Simulation summary

Within HSE06 hybrid DFT, YAl3N4 in I-42m (lattice fixed to that of YGa3N4) is found to have a computed smallest direct gap of 4.132 eV.

ordered ZnS0.2Se0.6Te0.2 in R3m was studied in HSE06 hybrid DFT, where its computed smallest direct gap equals 1.347 eV.

orthorhombic zinc monoarsenide (-2.4% strain along [010], no Poisson relaxation) was studied in HSE12s, where its computed smallest direct gap equals 1.482 eV.

Sn2HfSiO8 in C2/m was studied in r2SCAN meta-GGA, where its computed smallest direct gap equals 3.180 eV.

BaMgO2 in P4/nmm (8 GPa) was studied in r2SCAN meta-GGA, where its computed smallest direct gap equals 3.412 eV.

Within HSE06 hybrid DFT, Y2Se3 in C2/m (-1.5% biaxial strain in the (001) plane) is found to have a computed smallest direct gap of 2.561 eV, an energy relative to the unstrained cell of 3.792 meV/atom and a mean in-plane stress, positive in tension of -1.434 GPa.

Mg2Pb2SnS5 in R3m (+2.4% strain along [0001], no Poisson relaxation) was studied in optB86b-vdW, where its computed smallest direct gap equals 0.957 eV.

Within r²SCAN+D3(BJ), CaGaGeH in P3m1 is found to have a computed smallest direct gap of 1.437 eV.

HfPb2GeO8 in Cmm2 was studied in HSE06 hybrid DFT, where its computed smallest direct gap equals 1.760 eV.

Ba2CuO2F in R-3m was studied in DFT-LDA, where its computed smallest direct gap equals 2.226 eV.

ordered AlTe0.75Se0.25At in P1 (0.5 GPa) was studied in DD-PBE0, where its computed smallest direct gap equals 2.170 eV.

ordered In0.25Ga0.25Al0.5Sb0.5As0.5 in Cm was studied in r2SCAN meta-GGA, where its computed smallest direct gap equals 0.568 eV.

LiScAuGa in F-43m was studied in SCAN0, where its computed smallest direct gap equals 2.316 eV.

Within r2SCAN meta-GGA, Ag3Tl2BiO6 in C2/m (+1.6% biaxial strain parallel to (100), zero out-of-plane strain) is found to have a computed smallest direct gap of 1.604 eV.

ordered PbS0.5Te0.5 in R-3m was studied in DD-r²SCANH, where its computed smallest direct gap equals 0.968 eV.

Within M08-SO, KAuTe2 in P4/mbm (lattice fixed to that of KAuSe2) is found to have a computed smallest direct gap of 3.279 eV.

CsLuCdBr6 in P312 was studied in DFT (PBEsol), where its computed smallest direct gap equals 3.384 eV.

Pb6S5Te in C2/m was studied in HSE06 hybrid DFT, where its computed smallest direct gap equals 0.880 eV.

Within r²SCAN+D4, ordered HgBe2S1.5Se1.5 in P3m1 is found to have a computed smallest direct gap of 1.407 eV.

Within B3PW91, Ge3Si7 in R3m is found to have a computed smallest direct gap of 2.280 eV.

Within rVV10, GeSn2S3Se3 in R3 is found to have a computed smallest direct gap of 0.603 eV.

Within HSE06+D3(BJ), BiSbOS2 in P4/nmm (+3% biaxial strain in the (001) plane, other dimensions held) is found to have a computed smallest direct gap of 0.701 eV.

Within HISS, LaIrH6 in R-3m (-2.4% (11-20) biaxial strain) is found to have a computed smallest direct gap of 4.438 eV.

SrPb2Br5Cl in Cm was studied in DFT (PBEsol), where its computed smallest direct gap equals 3.320 eV.

Within DD-RSH-CAM, ZrTi2O6 in Cm (10 GPa) is found to have a computed smallest direct gap of 6.033 eV.

SiC2N4 in Pn-3m (at 3 GPa) was studied in HSE06 hybrid DFT, where its computed smallest direct gap equals 5.563 eV.

Li4TeSeS4 in C2/m was studied in optB88-vdW, where its computed smallest direct gap equals 1.471 eV.

Within HSE06 hybrid DFT, MgZn2In2Se6 in P1 (+2% biaxial strain parallel to (100), zero out-of-plane strain) is found to have a computed smallest direct gap of 1.893 eV, an energy relative to the unstrained cell of 5.612 meV/atom and a mean in-plane stress, positive in tension of 1.602 GPa.

tungstic oxide (WO3) in P-42_1m (-1.5% (100) biaxial strain) was studied in HSE06 hybrid DFT, where its computed smallest direct gap equals 2.800 eV, its energy relative to the unstrained cell equals 0.503 meV/atom and its mean in-plane stress, positive in tension equals -1.129 GPa. As measured, unstrained WO3 (P21/c) has a smallest direct gap of 3.5 eV (direct optical gap, photoelectrochemical).

Within HISS, wurtzite ZnO in P63mc is found to have a computed smallest direct gap of 3.475 eV. Experimentally, it has a band gap of 3.37 eV (300 K).

Within DD-RSH-CAM, mercury(II) molybdate (HgMoO4) in C2/c (-2.4% (100) biaxial strain) is found to have a computed smallest direct gap of 4.639 eV.

magnesium pyrovanadate (Mg2V2O7) in C2/m (lattice fixed to that of Cd2V2O7) was studied in TASK, where its computed smallest direct gap equals 3.635 eV.